Computed values

DFT-LDA run on wurtzite Ga0.75Sc0.25N doped with 4.17% La on the cation sites, unstressed, one Ga34Sc12La2N48 SQS, +P to −P along the lowest unconstrained path located, 48 f.u. switched (remark: not checked against measurements) finished: switching barrier = 87.1 meV per formula unit
r2SCAN+rVV10 run on Ga/Ta co-doped tetragonal Hf0.5Zr0.5O2 (P42/nmc) with 12.5% Ga and 12.5% Ta on the cation sites, zero external stress, random alloy modelled by one Hf12Zr12Ga4Ta4O64 SQS finished: effective coordination number of Ta = 5.9, mean bond length of Ta = 2.008 Å, effective coordination number of O = 3.0, mean bond length of O = 2.079 Å
LAK on r2SCAN geometries run on amorphous InGaZnO4 (cooled at 3 K/ps), O atom (neighbours Ga at 1.81 Å (which has 4 O), Ga at 1.84 Å (4 O), In at 2.21 Å (6 O); H at 2.24 Å; 2.24 Å from the defect) at an O vacancy holding two H (charge 0; as two H on metals; the missing O was bonded to 2 In and 1 Zn; nearest metals In at 2.0 Å, In at 2.1 Å, Zn at 2.2 Å, Ga at 2.9 Å and Zn at 3.3 Å) (remark: such values missed their lab check; a learned potential made the glass) finished: quadrupole coupling C_Q of ¹⁷O = 4.97 MHz, field-gradient asymmetry η = 0.50
r2SCAN+rVV10 run on amorphous Si3N4 with 4.3 NH2 and 4.3 NH per nm², reaction [C5H7O2]* + Ru(PhEt)(Et-chd) → [C5H7O2]Ru(PhEt)* + Et-chd (Ru(PhEt)(Et-chd) = (1-ethyl-1,4-cyclohexadiene)(ethylbenzene)ruthenium) at a full inhibitor layer of acetylacetone (enol) (bound by Hacac + NH2* → C5H7O2* + NH3; 3.4 per nm²), 1.16 nm² cell (remark: not checked against measurements; its edge-sharing tetrahedra may be unusually reactive; one patch of a glass that a learned potential made; the slab has a lower form) finished: reaction energy (from the separated reactants to the separated products) = 2.16 eV
harmonic transition-state theory on RPBE//rev-vdW-DF2 run on surface reaction CHC_ads → CH_ads + C_ads over Mo(111) finished: log10 of the forward rate constant in s⁻¹ (200 °C) = 0.7, log10 of the forward rate constant in s⁻¹ (300 °C) = 2.9, log10 of the forward rate constant in s⁻¹ (400 °C) = 4.5, log10 of the backward rate constant in s⁻¹ (300 °C, per site at unit coverages) = 6.2
PBEsol at r2SCAN's lattice run on silicon, O in an interstitial position complexed with a N substitutional, charge 0, C1 symmetry, local vibrational mode: the 3rd highest of 4 finished: harmonic wavenumber (64-site cell, one k-point) = 661 cm-1
rev-vdW-DF2 run on Zn substituting for one Si atom in the top layer of the Ni/Si-terminated NiSi(111) surface, indexed with b < a < c finished: height of Zn above the clean surface's top atoms = 0.06 Å, displacement of Zn from the lattice site = 0.12 Å, distance from Zn to the nearest Ni = 2.41 Å, distance from Zn to the nearest Si = 2.58 Å, Bader charge of Zn = 0.28 e, largest displacement of a host atom = 0.13 Å
harmonic transition-state theory on r2SCAN+rVV10//rev-vdW-DF2 run on Ti(C2H4)Cl3 dissociation into TiCl3 and C2H4 on the Al-terminated (110) surface of γ-TiAl (remark: the same calculation in rev-vdW-DF2 missed its lab check on barriers; the slab's lower magnetic state isn't used) finished: log10 of the forward rate constant in s⁻¹ (200 °C) = 5.8, log10 of the forward rate constant in s⁻¹ (300 °C) = 7.1, log10 of the forward rate constant in s⁻¹ (400 °C) = 8.0
LAK on r2SCAN geometries run on ZnO (P63mc) with Br on 6.25% of the O sites (2.6×10²¹ cm⁻³), periodic array of neutral dopants, at the undoped r2SCAN lattice, no spin-orbit coupling (remark: not checked against measurements) finished: dopant scattering potential for electrons (rms matrix element times cell volume, between states 0.60 Å⁻¹ apart and 1.05 eV from the band edge) = 70 eV Å³
PBE0-D3(BJ)//ωB97X-D3(BJ) run on gaseous BH(PH3), name: hydrido(phosphine)boron finished: electronic energy of the singlet relative to the triplet = 0.32 eV
PBE0-D4//rev-vdW-DF2 run on sublimation 1/4 Zn4(dmae)4(Et)4(s) → ZnC6H15NO(g), molecular crystal, SG P21/c, 4 f.u./primitive cell, disordered structure treated as ordered (remark: the same calculation in rev-vdW-DF2 missed its lab check on differences between like compounds) finished: static sublimation energy (no vibrations) = 133.8 kJ/mol, sublimation enthalpy at 298 K (estimated as the static energy minus 2RT) = 128.9 kJ/mol
ωB97M-V//ωB97X-D3(BJ) run on gas-phase dissociation Ni(C2Me2)(CO)3 → Ni(CO)3 + MeC≡CMe, C2Me2: 2-butyne (remark: not checked against measurements) finished: bond dissociation energy at 0 K = 0.53 eV
rev-vdW-DF2 run on the reaction Al(CH3)2ClF* + RhF5* → Rh(CH3)F5* + Al(CH3)ClF* on Al/Rh-terminated RhAl(110) (remark: this method missed its lab check; only an estimate, as no saddle converged; further bonds break past the saddle) finished: activation barrier from the separately adsorbed reactants = 0.95 eV
rev-vdW-DF2 run on gaseous In(acac)(Me)2, from the crystal with space group P-1, 2 formula units per primitive cell finished: dipole moment = 1.47 D, mean In-O bond length = 2.196 Å, mean In-C bond length = 2.155 Å
HISS + transition-state theory with a kT/h prefactor run on nitrogen vacancy near the interface of (0001)-oriented GaN with Al2O3, 1.5 Å into the GaN from interface 1, the Ga face, (0001), of GaN against Al2O3, total charge +2, reaction: H in the N vacancy → the vacancy + H on a nearby anion (remark: one path at one site in one model; more than one step, with one saddle converged; not checked against measurements) finished: log10 of the zero-point-corrected forward rate per second (at 125 °C) = -3.1, log10 of the zero-point-corrected forward rate per second (at 400 °C) = 3.7, log10 of the zero-point-corrected reverse rate per second (at 125 °C) = 1.7, log10 of the zero-point-corrected reverse rate per second (at 400 °C) = 6.5
HSE06-D3(BJ)//r2SCAN+rVV10 run on hydroxylated α-quartz SiO2(0001) (9.7 geminal silanols/nm²), etch step (*O)SiF3 + HCl(g) + H2O(g) → *OH + H2O(g) + SiClF3(g) (HCl breaking the last Si-O back bond, with H2O as the proton's relay; once the site has reacted with 1 HF), 1.44 nm² surface cell (remark: not checked against measurements; a proton is already shared or passed in the adsorbed state) finished: co-adsorption energy of both molecules before reaction (negative if bound) = -0.99 eV
rev-vdW-DF2 run on inward diffusion of C at the Pd(100) surface, 1.6 C atoms/nm², from its most stable site on the surface to that up to 2.15 Å deep finished: overall barrier (without zero-point energy) = 1.39 eV, zero-point correction to the barrier = -0.01 eV, rate prefactor (300 °C) = 6.7e+12 s⁻¹
r²SCAN run on amorphous In-Ga-Zn-O (In:Ga:Zn = 2:1:1), O atom (neighbours Zn at 2.01 Å (which has 4 O), In at 2.08 Å (5 O), In at 2.09 Å (5 O); 2.56 Å from the defect) at an O vacancy holding one H (charge +1; as H on metal; the missing O was bonded to 1 In and 2 Ga; nearest metals Ga at 1.8 Å, In at 2.0 Å, Ga at 2.7 Å, Zn at 3.2 Å and In at 3.3 Å) (remark: such values missed their lab check; a learned potential made the glass) finished: quadrupole coupling C_Q of ¹⁷O = 3.67 MHz, field-gradient asymmetry η = 0.64
r²SCAN run on Pd2Si (space group P-62m), interstitial N, most stable site, N next to 2 Si, N taken from NH3 with release of H2 (remark: not checked against measurements) finished: solution energy (without zero-point energy) = 2.94 eV, solution energy (with zero-point energy) = 2.49 eV
LAK on r2SCAN geometries run on amorphous Ga2O3, O atom (bonded to 4 Ga; 2.94 Å from the defect) at interstitial H (charge +1; as a hydroxyl; nearest metals Ga at 2.5 Å, Ga at 2.7 Å, Ga at 2.8 Å, Ga at 2.8 Å and Ga at 2.8 Å) (remark: such values missed their lab check; a learned potential made the glass) finished: quadrupole coupling C_Q of ¹⁷O = -1.05 MHz
scalar-relativistic r2SCAN run on isolated neutral N–Sb atom pair, lowest electronic state found, classical scattering, repulsive part of the potential, N projectile on a stationary Sb target, lab-frame energy (remark: not checked against measurements) finished: nuclear stopping cross section (at 112 eV) = 62.8 eV Å², nuclear stopping cross section (at 335 eV) = 108 eV Å², nuclear stopping cross section (at 1115 eV) = 174 eV Å², nuclear stopping cross section (at 3345 eV) = 232 eV Å²
ωB97M-V/SMD//B3LYP-D4 run on third transition state of the Si-Ge bond rupture mechanism in the wet etching of SiGe by aqueous OH⁻ (cluster model SiF3-GeH3), 3 further explicit waters, etchant at 1 mol/L, associative path; at this point: Si-Ge breaks finished: Si-Ge Wiberg bond order (bond to the leaving group) = 0.18, intrinsic atomic orbital charge on the central Si = 2.04 e, intrinsic atomic orbital charge on the leaving Ge = -0.34 e
transition-state theory on optB88-vdW//r2SCAN+rVV10 run on Cu(111) (clean surface), reaction Ru(tmm)(CO)3 → Ru(CO)3* + tmm* (Ru(tmm)(CO)3 = tricarbonyl(trimethylenemethane)ruthenium) at a full inhibitor layer of benzenethiol (bound by PhSH → C6H5S* + ½ H2; 5.4 per nm²), less one molecule per cell,, 1.48 nm² surface unit cell, gas-phase pressure of 10 Pa (remark: not checked against measurements; a lower path may exist; from a constrained structure, not a true saddle; includes a rearrangement of the surface; the final products' energy is unknown; the inhibitors move aside, over an unknown barrier; the top may be a constrained point on the way into the layer; with estimated vibrations) finished: log10 of the net rate per site in s⁻¹, ignoring competing reactions (150 °C) = -47.3, log10 of the net rate per site in s⁻¹, ignoring competing reactions (250 °C) = -38.4, log10 of the net rate per site in s⁻¹, ignoring competing reactions (350 °C) = -32.3
LAK on r2SCAN geometries run on amorphous In-Ga-Zn-O (In:Ga:Zn = 5:1:6), O atom (bonded to 2 In, 1 Ga and 1 Zn at 1.87 to 2.26 Å), melt-quench model no. 2, without defects (remark: such values missed their lab check; a learned potential made the glass) finished: quadrupole coupling C_Q of ¹⁷O = -1.90 MHz